1. a-SiO$_2$ terminated by OH at an areal density of 4.1 nm⁻², band of the antisymmetric C-H stretch of CH2 bonded to C and Si (mixed with the antisymmetric C-H stretch of CH2 bonded to two C; one mode per cell) at the reacting site after the step O-H* + O-Si(nPr)Cl2* → (O)2Si(nPr)Cl* + HCl (earlier: Si(nPr)Cl3 binds at O-H and loses Cl as HCl), 1.5 nm² cell: DFT-PBEsol (remark: such values missed their lab check in r2SCAN+rVV10; one small patch, and a learned potential made the glass; the product may have lower forms) harmonic wavenumber 2974 cm-1